Q: What does DFT-PBEsol give for tetragonal CaO₆PbSrTi (I4̄, tetragonal) ((001) in-plane biaxial strain of -1.5%)?
A: The out-of-plane strain ε⊥ for the (001) orientation is 1.060 %.